First-principles data

Q: What does rev-vdW-DF2 give for the reaction Mo(C2H5)* → Mo* + C2H5* on Mo(110) (remark: this method missed its lab check)?
A: The activation energy from the adsorbed reactant is 0.15 eV.

Task: estimate the rev-vdW-DF2 result for scission of surface-bound CCHC(O)CHC into surface-bound CCHCO and CHC on Ru(0001) (remark: this method missed its lab check).
Answer: activation energy from the adsorbed reactant 1.13 eV